Computed values

formula	symmetry	system	method	remark	result
Mn2GeBr6	P-31m, No. 162	-	rev-vdW-DF2	doubtful	effective mass of electrons 4.17 mₑ
ReNiSn	P-43m	at 5 GPa	DFT-r2SCAN	doubtful	reflectance at 589 nm 55.43 %; n(589 nm) 4.117; extinction coefficient at 589 nm 3.281; n(193 nm) 1.424; extinction coefficient at 193 nm 2.590
BaLaFeSnO6	Pc, No. 7	-	DFT-PBEsol	not the ground state	lowest zone-center optical phonon frequency (negative if imaginary) 67.25 cm-1
chalcopyrite copper gallium ditelluride	-	uniaxial [110] strain of +1%	PET-OMat-S (machine-learned potential)	-	strain energy 0.586 meV per atom; tension-positive uniaxial stress 0.648 GPa
Au2CuGa	P4/mmm	-	PET-OMat-S (machine-learned potential)	-	V/N 16.0 Å^3/atom
Co8Ag	I4/mmm	-	PBEsol+DMFT	-	largest lasting magnetic moment of any d shell in the paramagnetic regime 0.914 Bohr magnetons; maximum instantaneous local moment of a d shell 1.649 Bohr magnetons; quasiparticle mass renormalization 2.409
MoCl6	P-31m	-	r2SCAN+D3(BJ)	-	calculated min. direct gap 1.197 eV
GeSeTe	Immm	at 4.5 GPa	r2SCAN+D3(BJ)	-	maximum first-shell bond length around tellurium 2.569 Å; change in cell volume -10.91 %
AuZn5	P21/m	-1.5% biaxial strain in the (010) plane	DFT-PBEsol	-	V/N 14.5 Å^3/atom
intermetallic RhAl3	P63/mmc, No. 194	-	SevenNet-l3i5 (machine-learned potential)	-	G_VRH 18.62 GPa; isotropic Young's modulus in the Voigt–Reuss–Hill (VRH) scheme 53.35 GPa; C11 182.4 GPa; C12 155.8 GPa; C13 81.72 GPa; C33 198.0 GPa
C18H8N4O2	C2/m, No. 12	-	rVV10	doubtful	effective mass of electrons 1.32 mₑ
ordered AgIn0.5Ga0.5O2	P-3m1, No. 164	-	PBEsol+D3	-	calculated energy gap 0.36 eV
HgZnSSe	R3m	+3% biaxial strain in the (0001) plane	DFT-PBEsol	-	εzz (z normal to the (0001) plane) -2.244 %
ordered LiAuSe0.5S0.5	C2/m, No. 12	(010) plane strained biaxially by +0.5%	DFT-r2SCAN	-	V/N 23.6 Å^3/atom
Cr3Ge (chromium germanide)	Fm-3m, No. 225	(111) plane strained biaxially by +1%	DFT (LDA)	doubtful	V/N 11.5 Å^3/atom
CoPtNi3Al5	P4mm	P4mm order with 18% unlike pairs	DFT-PBEsol	-	density of states within about 0.4 eV of the Fermi energy 0.465 states/eV per atom